With r2SCAN, we obtain for MgHg2Zn2Te5 in R3m an E_form of -0.49 eV atom⁻¹. With WC, we obtain for GaAl2As3 in P3m1 an E_form of -0.42 eV atom⁻¹. Calculations on SrPbV2O8 in P-3 with PBEsol yield an E_form of -2.19 eV atom⁻¹. With r2SCAN, we obtain for In3Ga3PSb5 in Pm an E_form of -0.24 eV atom⁻¹. Calculations on Sc2CoSn in P4/mmm with PBEsol yield an E_form of -0.49 eV atom⁻¹. With MACE-MPA-0 (machine-learned potential), we obtain for Sc4Co2Cu in R-3m an E_form of -0.24 eV atom⁻¹. Calculations on Y2CoCrO6 in R-3 with vdW-DF-C09 (remark: doubtful: it includes the strain energy of another functional's geometry) yield an E_form of -2.84 eV atom⁻¹. Calculations on WGaF6 in F-43m with PBEsol+SOC yield an E_form of -2.24 eV atom⁻¹. Calculations on Sc2Si3Ge in Pm with rev-vdW-DF2 (remark: doubtful: it includes the strain energy of another functional's geometry) yield an E_form of -0.56 eV atom⁻¹. With mBEEF, we obtain for Li3SbSe4 in I4/mmm an E_form of -0.69 eV atom⁻¹. Calculations on HfCr2AlC2 in P6_3/mmc with r²SCAN+rVV10 yield an E_form of -0.41 eV atom⁻¹. Calculations on ordered Sr0.5Ca0.5PtAl3 in Amm2 with PET-OMat-S (machine-learned potential) yield an E_form of -0.68 eV atom⁻¹.